DFT results

zabuyelite (Li2CO3) (C2/c), (001) surface, 8.7 Å film by RPBE => ionization potential 5.86 eV
IrCuAl2 (#67), (110) surface plane, slab thickness = 6.5 Å by PBE+rVV10L (remark: doubtful: it includes the strain energy of another functional's geometry) => surface energy 1.87 J/m²
Ge2SiN4 (#11), (010) surface plane, slab thickness = 6.1 Å by DFT (PBEsol) => ionization potential 6.25 eV
AlInS3 (#161) by WC => volume 19.6 Å³ per atom
Sn2Ge2TeSe7, isolated sheet by r²SCAN+D3(BJ) (remark: doubtful: it includes the strain energy of another functional's geometry) => energy of mixing from SnGeSe4 and SnGeTe4 as such sheets 16.50 meV/atom
α-potassium bifluoride (#140) by PET-MAD-S 1.6 (machine-learned potential) => energy of formation -2.44 eV per atom [measured: formation enthalpy -927.7 kJ/mol, or -2.404 eV/atom (298.15 K)]
Hf3SnSe2S6, neutral V_S (next to 2 Hf and 1 Sn) in a sheet, 36 atoms per supercell by HSE06 hybrid DFT (remark: doubtful) => electron affinity 5.14 eV
LiNbO3-type lithium tantalate, (11-20) surface plane, slab thickness = 10.3 Å by DFT-LDA => ionization potential 7.10 eV
chalcopyrite ZnGeAs2 (I-42d), (110) surface, 8.1 Å film by DFT (PBE) => ionization potential 4.95 eV
4H-germanium, neutral V_Ge (site 2 of 2), 32 atoms per supercell by DFT (PBE) => mean outward shift of the defect site's first shell of neighbours -0.138 Å, largest shift of a host atom 0.409 Å
Cr2In (#139), (100) surface plane, slab thickness = 9.0 Å by DFT-LDA => work function 4.31 eV
silicon clathrate VIII, neutral F_i, 46 atoms per supercell by DFT (PBE) => largest shift of a host atom 0.761 Å